{"formula": "gaseous C4F10", "case": "name: decafluorobutane", "xc": "G0W0@ωB97X-D3(BJ)//ωB97X-D3(BJ)", "remark": "not checked against measurements", "binding energy of occupied level 11, counted from the highest, with levels of like energy grouped [eV]": 20.6, "binding energy of occupied level 12, counted from the highest, with levels of like energy grouped [eV]": 21.2, "binding energy of occupied level 13, counted from the highest, with levels of like energy grouped [eV]": 21.4, "binding energy of occupied level 14, counted from the highest, with levels of like energy grouped [eV]": 21.9, "binding energy of occupied level 15, counted from the highest, with levels of like energy grouped [eV]": 23.3, "binding energy of occupied level 16, counted from the highest, with levels of like energy grouped [eV]": 24.2}